First-principles data

With DFT (r2SCAN), we obtain for the Ag_Al defect in aluminium nitride (1 in 36) a lattice constant a of 3.119 Å, a lattice constant c of 4.998 Å, a mean distance from the doped site to its 4 nearest neighbours of 2.151 Å and a change in volume per atom of 1.188 %. Calculations on TeP2O6F2 (space group P-3) with rev-vdW-DF2 yield a mean electron effective mass of 1.17 electron masses. Calculations on the Sn_Ga defect in Al2GaP3 (space group P31m) (1 in 6) with hybrid DFT (HSE06) (remark: doubtful: it includes the strain energy of another functional's geometry) yield a substitution energy of 2.12 eV. Calculations on the H_i^0 defect in GaAl (space group R-3m) (under -1.5% of biaxial strain in the (0001) plane ({111} on the underlying cubic axes), 32-atom cell) with DFT-PBEsol yield a largest shift of a host atom of 0.214 Å. With DFT (r2SCAN), we obtain for the Sb_Ag defect (site 1 of 2) in 4H-metallic silver (space group P63/mmc) (1 in 36) (remark: doubtful) a substitution energy of 0.11 eV. With DFT-PBEsol, we obtain for Co4Ru3NiSi3Ge (space group Pm) a formation energy of -0.40 eV per atom. Calculations on a (100) slab of Ni5Pd4Fe4 (space group I4/m) (14.0 Å film) with DFT-PBEsol yield a density of states within about 0.2 eV of the Fermi level of 0.841 states/eV per atom, a spin polarisation near the Fermi level of -67.10 % and a largest spin moment on one atom of 3.147 μB. Calculations on the Pb_Al defect in purple plague (gold dialuminide) (space group Fm-3m) (1 in 16) with hybrid DFT (HSE06) (remark: doubtful: it includes the strain energy of another functional's geometry) yield a substitution energy of 1.56 eV. Calculations on a (110) slab of NiZrGe half-Heusler (4.1 Å film) with vdW-DF yield an electron affinity of 3.44 eV. Calculations on the Ga_Al defect in Al2Mo5Ti (space group R-3m) (1 in 8) with r2SCAN+SOC yield a substitution energy of 0.25 eV. With hybrid DFT (HSE06), we obtain for a slab model of the (110) surface of Pt5Co (about 8 Å thick ({100} on the underlying cubic axes), with Ni for the outermost Co) a calculated band gap of 0.00 eV. Calculations on Cd substituting for In in ScAg2In4 (space group P4/mmm) (1 in 16) with DFT-PBEsol yield a substitution energy of 0.08 eV. Calculations on a 2D sheet of Bi2STeI2 (space group Pm) (3 layers) with r2SCAN+D3(BJ) (remark: doubtful) yield an ionization potential of 6.36 eV. With DFT (LDA), we obtain for the (10-11) surface of NiCu (space group R-3m) (8.5 Å film) a net magnetic moment of 0.22 μB per atom. With DFT-PBEsol, we obtain for CuNiCo2 (space group R3m) a lattice constant a of 2.461 Å, a lattice constant c of 24.26 Å, a density of 9.402 g/cm³, a mean distance to the nearest neighbour of 2.430 Å and a shortest distance between two atoms of 2.403 Å. Calculations on a 2D sheet of MoWS3Te (space group Pm) (2 layers) with TASK yield an ionization potential of 5.91 eV.